| Crystal | Case | Functional | Remark | Hf 4f7/2 core-level binding energy (CLBE, from the surface's pre-adsorption vacuum level, aligned to one measured peak) [eV] |
|---|---|---|---|---|
| hydroxylated monoclinic HfO2(-111), with 2.3 terminal OH and 2.3 bridging OH per nm² | surface Hf atom (bonded to 6 O, and to O of the adsorbate; 1.8 Å below the adsorbate-free surface's top heavy atom) beside intact adsorbed MoO2Cl2, coverage 0.76 per nm² | HSE06 ΔSCF on r2SCAN+rVV10 geometries | its lab check passed, but had no case like this; its calibration, in a metal, may not carry over; less sure for a transition metal in a compound | 21.39 |